Calculated properties

YScGa (100) (P4/nmm), 6.4 Å film by DFT-HSE06 (remark: doubtful: it includes the strain energy of another functional's geometry) → surface energy 1.27 J/m²
La2W3O12 (lanthanum(III) tungstate) (C2/c) by DFT (LDA) (remark: doubtful: it includes the strain energy of another functional's geometry) → formation energy -2.97 eV per atom [expt.: formation enthalpy = -4540 kJ/mol]
SrRh2 (10-10) (P63/mmc), 4.7 Å film by DFT (LDA) → density of states within about 0.2 eV of the Fermi level 1.293 states/eV per atom
Sn4Ge2STe5 (P3m1), Sb_Te (site 5 of 5), 1 in 20 by rev-vdW-DF2 → calculated gap between filled and empty levels 0.000 eV
CuInS2 (copper indium sulfide) (R3m), (11-20)-oriented surface, 9.7 Å film by DFT-PBEsol → electron affinity 4.62 eV [expt.: CuInS2 (chalcopyrite, I-42d): electron affinity = 4.04 eV]
CsRbHgF6 (P3m1), neutral O interstitial, 27-atom cell by N12 → density of states within about 0.4 eV of the Fermi level 0.539 states/eV per atom
LiSrZnF6 (P312) by DFT (LDA) → density of states within about 0.2 eV of the Fermi level 1.031 states/eV per atom
Ta2O5 (tantala) (Cmmm), F_O (site 2 of 3), 5% F by DFT-PBEsol → calculated widest gap near the Fermi level 1.915 eV, calculated gap between filled and empty levels 0.000 eV [expt.: undoped Ta2O5 (phase not stated): band gap = 4.2 eV (300 K)]
Ti5Ru (P63/mmc) by PET-OMat-S (machine-learned potential) → lowest optical phonon at the zone centre (negative if imaginary) 108.8 cm⁻¹
Zr4RuAlC2 (11-20) (P-6m2), 8.1 Å film by r2SCAN+SOC → work function 3.09 eV
CdHg2Zn2Se5 (100) (I-4m2), 4.2 Å film by DFT-PBEsol → electron affinity 3.92 eV
LaZrGe (I4/mmm), neutral Ge vacancy, 30-atom cell by DFT-HSE06 → density of states within about 0.4 eV of the Fermi level 1.085 states/eV per atom